NaAg2SbS3 (Cc, #9); HSE06; calculated band gap Eg: 2.22 eV
CsRbHfF6 (Cc, #9); HSE06; calculated band gap Eg: 8.73 eV